Computed values

IGZO (space group R3m) | PET-OMat-S (machine-learned potential) | volume per atom 12 Å³/atom
Sc2S2Te (space group I4/mmm) | r2SCAN-L | volume per atom 23 Å³/atom
Ge₂Si₃C₂ (space group R3m) | DFT (r2SCAN) | volume per atom 15 Å³/atom
SiNH₆F (space group R3m) | MACE-MPA-0+D3(BJ) (machine-learned potential) | volume per atom 10 Å³/atom